HSE06 on r2SCAN geometries predicts that an O atom (bonded to 2 Ga and 1 Zn; 3.08 Å from the defect) at interstitial H (charge -1; as a hydroxyl; nearest metals Zn at 2.3 Å, Ga at 2.3 Å, In at 2.6 Å, In at 2.8 Å and In at 2.8 Å) in amorphous InGaZnO4 of low density (4.75 g/cm³) (remark: such values missed their lab check; a learned potential made the glass; it may ionize in a larger cell; metals trap two of the electrons, and in HSE06 such forms are almost never as stable as charge +1; includes a lasting rearrangement of the glass) has a ¹⁷O C_Q of 6.32 MHz.